Computed values

We ran DFT-PBEsol on an ordered ZnSe0.4Te0.6(100) slab (#44) (d_slab = 8.3 Å) and found that its E_surf is 0.3 J m⁻².

We ran DFT-r2SCAN on an AuInTe2(100) slab (#4) (d_slab = 6.8 Å) (remark: doubtful: it includes the strain energy of another functional's geometry) and found that its E_surf is 0.0 J m⁻².

We ran PET-OMat-S (machine-learned potential) on the (11-20) surface of YGaSe2 (R-3m) (8.1 Å film) and found that its E_surf is 0.5 J m⁻².

When a Nb5Mo(110) slab (#123) (d_slab = 6.9 Å) is calculated with DFT-r2SCAN, the E_surf is 2.4 J m⁻².

When a TaRh2(001) slab (#63) (d_slab = 3.9 Å) is calculated with DFT-HSE06 (remark: doubtful: it includes the strain energy of another functional's geometry), the E_surf is 2.7 J m⁻².

When a Sc2ZrIn(100) slab (#119) (d_slab = 8.7 Å) is calculated with DFT-PBEsol, the E_surf is 1.4 J m⁻².

We ran r2SCAN+SOC on a TiTaAl4(010) slab (#63) (d_slab = 18.2 Å) and found that its E_surf is 1.9 J m⁻².

We ran DFT-HSE06 on a Sn4PSe3(100) slab (#139) (d_slab = 11.6 Å) (remark: doubtful: it includes the strain energy of another functional's geometry) and found that its E_surf is 0.2 J m⁻².